First-principles data

At the DFT-PBEsol level, a neutral potassium self-interstitial (K_i) in hexagonal KAs4O6Br [P6/mmm] (relative to the pure elements, supercell of 36 atoms) shows a formation enthalpy of 0.78 eV. According to hybrid DFT (HSE06), a neutral hafnium-on-aluminum antisite defect (Hf_Al) (site 2 of 2) in rhombohedral Sr3Al2Hf3O12 [R3] (relative to the pure elements, supercell of 40 atoms) (remark: doubtful: it includes the strain energy of another functional's geometry) has a formation enthalpy of 0.87 eV. According to DFT (LDA), a neutral aluminum-on-germanium antisite defect (Al_Ge) in tetragonal ScAlGe [P4/nmm] (relative to the pure elements, supercell of 24 atoms) (remark: doubtful: it includes the strain energy of another functional's geometry) has a formation enthalpy of 0.48 eV. According to r2SCAN+SOC, a neutral Al-on-Cu antisite (13-fold site) in IrAgCu2Al4 [P3m1] (32-atom cell, from the pure elements) has a formation enthalpy of 0.34 eV. According to AM05, a neutral copper-site vacancy (V_Cu) (next to 8 Au and 4 Cu) in monoclinic Au4Cu3In [C2/m] (relative to the pure elements, supercell of 32 atoms) (remark: doubtful: it includes the strain energy of another functional's geometry) has a formation enthalpy of 0.91 eV. According to DFT (r2SCAN), a neutral cadmium-site vacancy (V_Cd) (site 3 of 3) in monoclinic Cd3Zn2Se4Te [Cm] (relative to the pure elements, supercell of 30 atoms) has a formation enthalpy of 2.05 eV. At the DFT-PBEsol level, a neutral silicon-site vacancy (V_Si) in tetragonal BaGa3Si [I4mm] (relative to the pure elements, supercell of 45 atoms) shows a formation enthalpy of 1.18 eV. According to DFT-PBEsol, a neutral Cu vacancy (site 3 of 4) in AuCu3Sn4 [P-3m1] (48-atom cell, from the pure elements) has a formation enthalpy of 0.36 eV. At the hybrid DFT (HSE06) level, a neutral C interstitial in HfFe5 [F-43m] (24-atom cell, Fe-rich) (remark: doubtful: it includes the strain energy of another functional's geometry) shows a formation enthalpy of 1.33 eV. At the hybrid DFT (HSE06) level, a neutral zirconium-site vacancy (V_Zr) (site 1 of 5) in tetragonal HfZr12Al3 [P4/mmm] (relative to the pure elements, supercell of 32 atoms) (remark: doubtful: it includes the strain energy of another functional's geometry) shows a formation enthalpy of 2.79 eV. At the vdW-DF2 level, a neutral bismuth-site vacancy (V_Bi) (8-fold site) in tetragonal Bi3O4Br [P4/mmm] (relative to the pure elements, supercell of 32 atoms) (remark: doubtful: it includes the strain energy of another functional's geometry) shows a formation enthalpy of 6.08 eV. At the DFT (r2SCAN) level, neutral interstitial copper (Cu_i) in monoclinic In6NPAs4 [Pm] (relative to the pure elements, supercell of 24 atoms) shows a formation enthalpy of 0.99 eV.